formula	space group	theory	resistivity times mean free path along worst axis [×10⁻¹⁶ Ω m²]
Y<sub>2</sub>Mg<sub>2</sub>Ge<sub>3</sub>	C2/m, #12	DFT-r2SCAN	44.5
SrPdZn<sub>2</sub>Si	Imm2, #44	DFT-r2SCAN	17.7
NdCuGa<sub>3</sub>	I4mm, #107	DFT-r2SCAN	21.7
Zr<sub>2</sub>Rh<sub>4</sub>Zn<sub>3</sub>	C2/m, #12	DFT-r2SCAN	18.3